We ran B2GP-PLYP-D3(BJ)//ωB97X-D3(BJ) on the gas-phase dissociative electron attachment e⁻ + ScPhCl2 → ScPhCl + Cl⁻ (remark: not checked against measurements) and found that its reaction threshold energy from thermochemistry at 0 K is 1.80 eV.
When an ordered monolayer of the alcohol C10H5F17O (R-OH → RO* + ½ H2, R = 1H,1H,2H,2H-perfluorodecyl) on bare RuAl(110) (2.66 molecules per nm², 1 per cell) is calculated with rev-vdW-DF2 (remark: this kind of calculation missed its lab check; r2SCAN+rVV10's magnetism here may be an artefact), the film thickness from the topmost atom of the uncoated substrate to the topmost atom of the monolayer, ignoring hydrogen is 11.5 Å.
When Pd on Ti's site in tetragonal SrTiO3 (I4/mcm) (net spin 0 μB at charge 0 and 1 μB at charge -1) is calculated with DD-r2SCAN (remark: depends on the cell's size; may include a distortion of the host itself; such values missed their lab check), the Franck–Condon relaxation energy in charge state 0 after a vertical transition from charge state -1 is 1.20 eV, the electron–phonon coupling strength (Huang–Rhys factor) in charge state 0, from the geometry of charge state -1 is 26, the 1D effective phonon energy ħΩ, charge 0, 0/-1 CCD is 39 meV, the Franck–Condon relaxation energy in charge state -1 after a vertical transition from charge state 0 is 1.25 eV, the electron–phonon coupling strength (Huang–Rhys factor) in charge state -1, from the geometry of charge state 0 is 27 and the 1D effective phonon energy ħΩ, charge -1, 0/-1 CCD is 40 meV.
When H3PO4 attack on an In(OH)2(H2O)-NHIn(OH)2(H2O) cluster representing InN with In–N bond rupture in aqueous medium (plus 3 explicit H2O, etchant conc. 1 M, route beginning with attachment of the incoming group to the metal) is calculated with ωB97M-V/SMD//B3LYP-D4 (remark: this method missed its lab check; the metal has fewer neighbors than in many solids, so may react far more easily than its film; the metal may hold too few waters; ωB97M-V's barriers on metals are below measured ones; forms with a further bridge, which can be much lower, were left out), the gas-phase electronic term ΔE‡_gas of the Gibbs energy of activation at 25 °C is 57.9 kJ mol⁻¹, the solvation contribution to the Gibbs free energy of activation (implicit solvent, 25 °C) is 18.4 kJ mol⁻¹, the ΔZPE‡ at 25 °C is -1.9 kJ mol⁻¹, the thermal enthalpy contribution to the Gibbs free energy of activation at 25 °C is -2.0 kJ mol⁻¹ and the entropic barrier −TΔS‡ at 25 °C is 4.2 kJ mol⁻¹.
When an O atom (bonded to 1 In, 1 Ga and 2 Zn; 2.19 Å from the defect) at interstitial H (charge +1; as a hydroxyl; nearest metals Zn at 2.4 Å, Ga at 2.6 Å, Zn at 2.6 Å, Zn at 2.7 Å and In at 2.8 Å) in amorphous phase of In-Ga-Zn-O with 5:1:6 cation stoichiometry is calculated with r2SCAN meta-GGA (remark: such values missed their lab check; a learned potential made the glass), the ¹⁷O quadrupolar coupling constant C_Q is -3.10 MHz and the EFG tensor asymmetry is 0.20.
We ran HSE06 on r2SCAN geometries on an H atom (neighbours Ga at 1.67 Å (which has 3 O), Ga at 1.69 Å (3 O); nearest O at 2.78 and 2.79 Å) at an O vacancy holding one H (charge +1; as H on metal; the missing O was bonded to 3 Ga; nearest metals Ga at 1.7 Å, Ga at 1.8 Å, Ga at 2.6 Å, Ga at 3.3 Å and Ga at 3.4 Å) in amorphous Ga-Zn oxide (Ga:Zn = 5:1) (remark: such values missed their lab check, which had only other elements; a learned potential made the glass; includes a lasting rearrangement of the glass) and found that its C_Q(²H) is 0.083 MHz and its EFG tensor asymmetry is 0.28.
When the bond-breaking step (CH3)3CNH2* → CH3C(CH2)(CH3)NH2* + hydrogen adatom on molybdenum (110) with a preadsorbed CO density of 10.7 nm⁻² (cell cross-section 1.12 nm^2) is calculated with r2SCAN+rVV10//rev-vdW-DF2 (remark: the same calculation in rev-vdW-DF2 missed its lab check on clean surfaces' barriers; it binds differently on the clean surface), the coverage-induced shift of the transition-state energy from its clean-surface value, both relative to the gas phase is 0.70 eV.
When the bismuth–vacancy pair in diamond-cubic germanium (at the measured lattice, charge 0, spin 1/2, about Cs symmetry, nucleus: Ge with 3 Ge at 2.46 to 2.49 Å, 3.59 Å from the atom with the most spin) is calculated with DD-PBE0 on HSE06 geometries (remark: probably depends on the cell's size; sensitive to the k-mesh; rough, as it's sensitive to the k-mesh; the isotropic part lacks core polarization), the ⁷³Ge isotropic HF parameter a is 0.35 MHz and the ⁷³Ge dipolar hyperfine constant T (A∥ = a_iso + 2T) is 0.43 MHz.
When H3PO4 attack on a WO2(OH)-OWO2OH cluster representing WO3 with W–O bond rupture in aqueous medium (no added explicit waters, c(etchant) = 1 mol dm⁻³, path starting with coordination of the new group to the metal) is calculated with r2SCAN-D4/SMD//B3LYP-D4 (remark: this method missed its lab check; the change with temperature is unreliable; rough, as its top isn't a saddle; the metal has fewer neighbors than in many solids, so may react far more easily than its film; the metal may hold too few waters; ωB97M-V's barriers on metals are below measured ones; forms with a further bridge, which can be much lower, were left out), the log10 of the Eyring rate constant per bond (s⁻¹) at 80 °C and 1 M etchant is 8.4 and the log10 of the Eyring rate constant per bond (s⁻¹) at 160 °C and 1 M etchant is 9.0.
When the reaction CH2CN* → CHCN* + H* on Co/Si-terminated CoSi2(110) is calculated with optB88-vdW//rev-vdW-DF2 (remark: the same calculation in rev-vdW-DF2 missed its lab check), the barrier height from the adsorbed reactant to the transition state is 0.86 eV.
We ran r2SCAN meta-GGA on the titanium interstitial in monoclinic hafnium(IV) oxide (P21/c, monoclinic) (charge state 0) (remark: such values missed their lab check, which had only other elements; the ground state's spin is unsure; the frozen core may make Hf's shifts 10 to 20% too large) and found that its Hf 4f core-electron binding energy shift ΔCEBE referenced to defect-free bulk (initial-state model, mean of 2 atoms at a distance of 2.5 Å from the defect centre) is -0.65 eV, its initial-state shift in Hf 4f core-electron binding energy (ΔCEBE) from its perfect-crystal value, for a single atom 2.8 Å from the defect center is -0.31 eV, its initial-state shift in Hf 4f core-electron binding energy (ΔCEBE) from its perfect-crystal value, for a single atom 2.9 Å from the defect center is 0.00 eV, its initial-state shift in Hf 4f core-electron binding energy (ΔCEBE) from its perfect-crystal value, for a single atom 3.2 Å from the defect center is -0.08 eV and its initial-state shift in Hf 4f core-electron binding energy (ΔCEBE) from its perfect-crystal value, for a single atom 3.4 Å from the defect center is -0.03 eV.
When vacancy-assisted gold migration in hexagonal Ti2AlC (P63/mmc, hexagonal) (substitutional on the Al site, paired with V_Al) is calculated with r2SCAN meta-GGA, the gold Bader net charge in the minimum-energy state is -1.93 e, the m_Au, lowest-energy state is 0 μ_B, the relaxation volume in the lowest-energy state is 0.1 Å³, the minimum Au-Ti distance in the ground state is 2.87 Å and the minimum Au-Al distance in the ground state is 3.01 Å.
When Ir(MeCp)(cod) adsorbed on Ir(111) precovered with 3.7 N per nm² (1.61 nm² cell, cod: 1,5-cyclooctadiene) is calculated with rev-vdW-DF2 (remark: this method missed its lab check on clean surfaces), the E_ads (negative if bound) is -1.35 eV and the ΔE_ads relative to the clean surface (positive = weaker adsorption) is -0.05 eV.
We ran HSE06 on r2SCAN geometries on an O atom (bonded to 2 In and 2 Ga; to 1 In and 2 Ga without the defect; 3.32 Å from the defect) at interstitial H (charge -1; as a hydroxyl; nearest metals Zn at 2.3 Å, Zn at 2.4 Å, In at 2.6 Å, Ga at 2.6 Å and Ga at 2.7 Å) in amorphous phase of In-Ga-Zn-O with 2:3:1 cation stoichiometry (remark: such values missed their lab check; a learned potential made the glass; metals trap two of the electrons, and in HSE06 such forms are almost never as stable as charge +1; includes a lasting rearrangement of the glass) and found that its ¹⁷O quadrupolar coupling constant C_Q is -1.11 MHz.
We ran HISS on a V_O filled by one H in amorphous In-Ta-O, In:Ta = 5:1 (mean value over the sites) (remark: a learned potential made the glass; not checked against measurements; single trapped electrons weren't searched, and may be lower in hybrids; at some sites another trap is over 1 eV lower) and found that its (-1/+1) defect level below the bottom of the conduction band is -0.39 eV and its EC − ε(+1/-1) after any downhill hop in each charge state is -0.51 eV.
When substitutional nitrogen on the oxygen site in the vicinity of the polar-face 4H-SiC/SiO2 interface (0.9 Å into the amorphous SiO2 from interface 1, the Si face, (0001), of 4H-SiC against SiO2, at a site bonded to 2 Si, Fermi level at the VBM of 4H-SiC, against N2 molecules and O2 molecules) is calculated with r2SCAN meta-GGA (remark: one site in one model; not checked against measurements), the formation energy (q = 0) is 5.24 eV and the formation energy (q = -1) is 5.94 eV.
When Mg on Ru's site in Ru2Al3 (I4/mmm) is calculated with r2SCAN meta-GGA, the Bader charge on Mg is 1.57 e, the μ(Mg) is 0 μ_B, the trace of the relaxation volume tensor is 7.1 Å³, the shortest Mg-Al interatomic distance is 2.70 Å and the shortest Mg-Ru interatomic distance is 2.76 Å.
We ran r2SCAN meta-GGA on a Zn atom (bonded to 4 O; 3.94 Å from the defect) at an O vacancy with one H 2.2 Å away (charge -1; as H on metal; the missing O was bonded to 3 In and 1 Ga; the metals nearest to the vacant site are Ga at 1.6 Å, In at 2.2 Å, In at 2.5 Å, In at 2.5 Å and Ga at 3.4 Å) in amorphous phase of In-Ga-Zn-O with 2:1:2 cation stoichiometry (remark: not checked against measurements; a learned potential made the glass; it may ionize in a larger cell; metals trap two of the electrons, and in HSE06 such forms are almost never as stable as charge +1; without the cell's charged background, about 0.2 eV higher per unit of positive charge; with the core hole its sign may differ) and found that its initial-state zinc 1s core-electron binding energy minus its mean value in the film without defects is -0.39 eV and its change in the atom's initial-state Zn 1s binding energy on introducing the defect is 0.07 eV.
When one Ar atom in amorphous GeSe is calculated with transition-state theory on PBE0-D3(BJ) on r2SCAN+rVV10 geometries (remark: not checked against measurements; a learned potential made the glass; uncertain by an order of magnitude or more; a real film may be far more permeable; in some cells the top is approximate, as no saddle converged, or what the saddle joins is unconfirmed, or the barrier is only a lower bound for its path, or a lower path may be missing), the log10 permeability in mol/(m s Pa) at 25 °C (dilute-gas limit, median of 5 cells) is -39.6, the log10 permeability in mol/(m s Pa) at 200 °C (dilute-gas limit, median of 5 cells) is -30.1 and the log10 permeability in mol/(m s Pa) at 400 °C (dilute-gas limit, median of 5 cells) is -25.2.
We ran LAK on r2SCAN geometries on a Ga atom (bonded to 4 O at 1.80 to 1.90 Å) (the highest in coupling of 5 such) in amorphous oxide of In and Ga in the atomic ratio 1:2 (defect-free, melt-quenched sample 6) (remark: such values missed their lab check; a learned potential made the glass) and found that its ⁷¹Ga NMR quadrupolar coupling parameter C_Q is 22.0 MHz.
When the gas-phase addition W((CH3)3CN)2(N(CH3)2)2 + CH3OH → W((CH3)3CNH)((CH3)3CN)(N(CH3)2)2(CH3O) is calculated with ωB97M-V//ωB97X-D3(BJ), the Eckart tunnelling factor κ at 100 °C for the highest TS is 3, the Eckart tunnelling factor κ at 200 °C for the highest TS is 1.9, the Eckart tunnelling factor κ at 300 °C for the highest TS is 1.6 and the Eckart tunnelling factor κ at 400 °C for the highest TS is 1.4.
We ran r2SCAN with half a core hole on an O atom (neighbours Zn at 1.95 Å (which has 4 O), Zn at 2.04 Å (5 O), Zn at 2.05 Å (4 O), Zn at 2.11 Å (4 O); 1.92 Å from the defect) at an O vacancy (charge +2; the missing O was bonded to 4 Zn; nearest metals Zn at 1.9 Å, Zn at 2.0 Å, Zn at 2.1 Å, Zn at 2.5 Å and Zn at 2.9 Å) in amorphous In-Zn oxide (In:Zn = 1:5) (1 eV broadening, energy scale calibrated to ZnO's measured peak) (remark: not checked against measurements; a learned potential made the glass) and found that its peak absorption cross section at the oxygen K edge (1st peak out of 2) is 1.28 Mb and its oxygen K-edge photoabsorption cross section at peak 2 of 2 is 0.49 Mb.
When the cobalt interstitial in diamond cubic elemental silicon (charge 0, spin 1/2, about D3d symmetry, nucleus: Si with 4 Si at 2.35 to 2.36 Å, 3.55 Å from the atom with the most spin, mean of 6 alike) is calculated with HSE06 hybrid DFT (remark: not HSE06's ground state; the isotropic part lacks core polarization), the isotropic hyperfine interaction with the ²⁹Si nucleus is -1.72 MHz and the silicon-29 dipolar hyperfine coupling constant (A∥ − A_iso)/2 is -0.61 MHz.
When an N atom (in C6H16HfN2; bonded to 2 C and Hf, and to Ga of the surface) of the adsorbed product of the step O-H* + O-Hf(NEtMe)3* → (O)2Hf(NEtMe)2* + HNEtMe (earlier: Hf(NEtMe)4 binds at O-H and loses NEtMe as HNEtMe) on amorphous InGaZnO4 with 6.9 OH per nm² (coverage 0.86 per nm²) is calculated with r2SCAN ΔSCF on r2SCAN+rVV10 geometries (remark: its lab check passed, but had no case like this; one small patch, and a learned potential made the glass; the surface is metastable, as it has a lower form; the product may have lower forms), the BE(N 1s) relative to E_vac of the surface prior to adsorption (single-line experimental calibration) is 403.81 eV.
We ran r2SCAN on HSE06 geometries on the complex formed by yttrium at the hafnium position and magnesium at the hafnium position in hafnium zirconate (Pc, monoclinic) (polar orthorhombic phase, Hf and Zr in alternate (001) planes, charge 0, spin 1/2, about C1 symmetry, nucleus: Y with 7 O at 2.14 to 3.00 Å, part of the defect, 4.48 Å from the atom with the most spin) (remark: a lower, rearranged state exists; the isotropic part lacks core polarization) and found that its ⁸⁹Y Fermi contact coupling a_iso is 0.07 MHz and its axial component b of the ⁸⁹Y hyperfine tensor (where A∥ = a + 2b) is -0.14 MHz.
When Ti dissolved in orthorhombic molybdenum hemicarbide (Pbcn, orthorhombic) (chemical potentials bounded by the elemental phases or spontaneous vacancy formation, competing compounds not considered) is calculated with RPBE on r2SCAN geometries (remark: not checked against measurements), the Mo-rich equilibrium activation enthalpy of interstitial diffusion, with its most stable site as the zero of energy is 6.46 eV and the C-rich equilibrium activation enthalpy of interstitial diffusion, with its most stable site as the zero of energy is 6.74 eV.
When Y-doped tetragonal (P42/nmc) HfO2 with Y on 6.25% of cation sites and compensating vacancies on 1.56% of O sites (Hf30Y2O63 SQS supercell, one configuration, matched to the polar phase's (111) plane at -2% biaxial strain, own lowest-energy orientation) is calculated with r2SCAN+rVV10 (remark: not checked against measurements; the tetragonal cell is distorted, and is tetragonal only on average), the calculated band gap (counting any defect levels) is 4.87 eV.
We ran PBEsol on r2SCAN geometries on La on Si's site (3.0 Å into the amorphous SiO2 from the electrode's outer plane; nearest its centre are La at 0.0 Å, O at 2.2 Å and O at 2.4 Å) in a stack of W(110)/a-SiO2/W(110) MIM structure with 1.8 added oxygen atoms per nm² (remark: atoms' shifts narrowly missed their lab check; one small model of the interface; the stack has a lower, rebuilt form; includes a wider rearrangement of the stack; atoms move off their sites) and found that its defect-induced initial-state W 4f CLS of a single atom at 3.5 Å from the centre of the defect is -0.47 eV, its defect-induced initial-state W 4f CLS of a single atom at 3.6 Å from the centre of the defect is 0.34 eV, its defect-induced initial-state O 1s CLS of a single atom at 3.6 Å from the centre of the defect is 0.23 eV and its defect-induced initial-state Si 2p CLS of a single atom at 3.7 Å from the centre of the defect is 0.40 eV.
We ran r2SCAN meta-GGA on La migration by the vacancy mechanism in Os (P63/mmc) (on Os's site, paired with a vacancy of Os) (remark: this method missed its lab check on differences between solutes; may not be converged with the cell's size) and found that its Q with thermal equilibrium vacancies is 4.63 eV and its extrinsic diffusion activation energy (fixed vacancy concentration) is 1.36 eV.
When iridium at the titanium position in rutile titanium(IV) oxide (total magnetic moment 1 μB for q = 0 and 0 μB for q = -1) is calculated with r2SCAN meta-GGA (remark: depends on the cell's size; this method missed its lab check), the (-1/0) defect level above the top of the valence band is 1.23 eV and the (-1/0) defect level below the bottom of the conduction band is 0.98 eV.
We ran r2SCAN with a full core hole on an O atom (neighbours Zn at 1.93 Å (which has 4 O), Zn at 1.95 Å (4 O), Zn at 2.17 Å (4 O), In at 2.20 Å (5 O); 2.61 Å from the defect) at an O vacancy (charge +2; the missing O was bonded to 1 In and 3 Zn; nearest metals In at 1.9 Å, Zn at 2.2 Å, Zn at 2.6 Å, Zn at 3.0 Å and Zn at 3.3 Å) in amorphous oxide of In and Zn in the atomic ratio 1:1 (broadened by 1 eV, energy scale aligned to the experimental peak of ZnO) (remark: such values missed their lab check; a learned potential made the glass; includes a lasting rearrangement of the glass) and found that its E_onset (O K-edge, σ = 0.25 Mb) is 531.66 eV, its center of gravity of the O K-edge absorption from 528 to 548 eV is 538.51 eV, its photon energy of the 1st of 4 absorption maxima at the oxygen K edge is 534.8 eV, its hν at the 2nd of 4 O K-edge absorption maxima is 537.3 eV, its O K-edge photoabsorption peak location (no. 3 of 4) is 543.2 eV and its oxygen K-edge absorption peak energy (4th of 4 peaks) is 546.3 eV.
When monolayer H-MoTe2 on a polar CuGaP2Se6 monolayer (√3×√3 on 1×1 cells, rotated by 30°, the polar layer strained to fit, the polar layer's dipole towards H-MoTe2, which lies on its side with the Cu) is calculated with HSE06-D3(BJ) on r2SCAN+rVV10 geometries (remark: not checked against measurements; the polarity is only the starting one, as the polar layer doesn't keep both), the electrostatic potential difference (top vacuum minus bottom vacuum) is -0.045 V.